DFT results

According to DD-r2SCANH with spin-orbit coupling, Sr4OBr6 in P63mc, hexagonal has a difference between the lowest direct and fundamental band gaps (E_dir − E_g) in DD-r2SCANH of 0.00 eV. According to r2SCAN+rVV10, WO3 in Pnma has an incompressibility of 78 GPa. Experiment gives WO3 (P21/c) a bulk modulus of 27 GPa. At the PET-OMAD, Reuss's bound at 300 K (on a structure that the potential relaxed and DFT didn't) level, IrBi2 in P21/c shows a K_R (300 K, MLIP) of 93 GPa. According to r2SCAN, TaV6Sn2Ge4 in P6/mmm, hexagonal has a calculated band-gap energy of 0.00 eV. At the PBE level, Cs2AgAu in R-3m, rhombohedral shows a total magnetic moment per atom of 0.00 μB per atom. According to r2SCAN+U, Na4MnOF4 in R3m, rhombohedral has a mass per unit volume of 3.18 g/cm³ and an energy above the convex hull of competing phases of 26 meV/atom. According to HSE06, Cs3BAs2 in C2/c, monoclinic has a calculated band-gap energy of 2.19 eV. Measurements on Cs3BAs2 (monoclinic) find a band gap of 1.8 eV (single crystal). According to r2SCAN, NaVH4 in P21/m, monoclinic has a cell volume per atom of 8.0 A^3/atom. According to r2SCAN+rVV10, YCuS2 in R-3m, rhombohedral has an E_form of -1.46 eV atom⁻¹. At the r2SCAN level, B5C2 in C2/m shows a cell volume per atom of 6.9 A^3/atom. According to PBE, GdTh2As2Te in P63/mmc, hexagonal has a total magnetic moment per atom of 1.12 μB per atom. At the r2SCAN level, K3MnCrO8 in R3m shows a total magnetic moment per atom of 0.00 μB per atom. At the r2SCAN+U+rVV10 level, K5Fe3Cl12 in Fmm2 shows a maximum magnetic moment on an individual atom of 3.99 μ_B, a saturation magnetisation μ_0M_s of 0.00 T and a ferromagnetic stabilization energy relative to the lowest competing magnetic order of -90 meV per magnetic atom. At the RPBE level, CrAsO4 in I41md, tetragonal (compare: structure) shows a GGA-RPBE atomic volume of 10.19 A^3/atom, an E_form (GGA-RPBE) of -1.289 eV atom⁻¹ and a highest RPBE on-site magnetic moment of 2.23 μ_B. Measurements on CrAsO4 (phase not stated) find a formation enthalpy of -1062.1 kJ/mol (298.15 K). At the r2SCAN+U level, CoMnF4 in Cm, monoclinic shows a calculated minimum vertical gap between the valence and conduction bands of 3.61 eV. At the r2SCAN level, Co2ZrPb in Fm-3m, cubic shows a total magnetic moment per atom of 0.50 μB per atom.